Simulation summary

- rhombohedral PbBaSe$_2$ (space group R$\bar{3}$m, rhombohedral): DFT (r2SCAN) volume 33.0 Å³/atom
- VAu (space group P4/nmm), at 4 GPa: DFT-PBEsol volume 14.7 Å³/atom
- P2Te2S (space group R-3m): vdW-DF-C09 volume 22.8 Å³/atom
- tetragonal SnTl$_2$Te (space group I$\bar{4}$2d, tetragonal): SevenNet-0 (machine-learned potential) volume 40.0 Å³/atom